We ran DFT (r2SCAN) on Pb2Bi4Sb2Te11 (R3m, rhombohedral) and found that its volume is 35.5 Å³/atom.

We ran DFT-PBE on MgTi2VO6 (R3) and found that its volume is 10.4 Å³/atom.

When Ni5Be2Al (P4/mmm, tetragonal) is calculated with DFT (r2SCAN), the volume is 9.8 Å³/atom.

We ran r2SCAN+rVV10 on Hf2Ta3C3F (P-3m1, trigonal) and found that its volume is 13.2 Å³/atom.

We ran DFT (r2SCAN) on Sc7Pt2Te2 (Imm2, orthorhombic) and found that its volume is 22.5 Å³/atom.

We ran DFT-PBE on WNiBe (Pnma, orthorhombic) and found that its volume is 11.2 Å³/atom.

When KCoS2 (P21/c) is calculated with DFT (r2SCAN), the volume is 24.3 Å³/atom.

When Mn2NiAu2 (I4/mmm, tetragonal) is calculated with DFT (r2SCAN), the volume is 15.1 Å³/atom.

When Hf2Zr2Ga3 (P6/mmm, hexagonal) is calculated with DFT (r2SCAN), the volume is 18.7 Å³/atom.

We ran r2SCAN+rVV10 on Sc2Sn3I8Br4 (C2/m, monoclinic) and found that its volume is 37.4 Å³/atom.

We ran DFT (r2SCAN) on WMnFe (Imma, orthorhombic) and found that its volume is 12.8 Å³/atom.

When U2Mn3Si (P63/mmc, hexagonal) (spin polarization neglected) is calculated with DFT (r2SCAN), the volume is 14.3 Å³/atom.

We ran r2SCAN+rVV10 on CsCdSb (P-6m2, hexagonal) and found that its volume is 39.7 Å³/atom.

We ran r2SCAN+rVV10 on RbCaCl3 (R-3, rhombohedral) and found that its volume is 32.2 Å³/atom.

When RbZn3ScS5 (R3m, rhombohedral) is calculated with HSEsol, the volume is 21.1 Å³/atom.

We ran DFT (r2SCAN) on SrCaAgZn (F-43m, cubic) and found that its volume is 27.2 Å³/atom.

When VBr3 (Fddd, orthorhombic) is calculated with r2SCAN+U+rVV10, the volume is 27.5 Å³/atom.

We ran DFT-PBE on Eu2Pt2In (C2/c) and found that its volume is 24.2 Å³/atom.

When AlHTe (R-3, rhombohedral) is calculated with DFT (r2SCAN), the volume is 25.4 Å³/atom.

When Zr2AsTe2 (R-3m, rhombohedral) is calculated with r2SCAN+D4, the volume is 26.5 Å³/atom.

We ran DFT-PBE on Gd8MgZn (P4/mmm, tetragonal) and found that its volume is 30.1 Å³/atom.

We ran r2SCAN+U on RuVO2F6 (Pc) and found that its volume is 12.8 Å³/atom.

When double perovskite La2CoMnO6 (P21/c, monoclinic) is calculated with r2SCAN+U, the volume is 11.8 Å³/atom.

We ran r2SCAN+U on MnReI2Cl4 (C2, monoclinic) and found that its volume is 31.0 Å³/atom.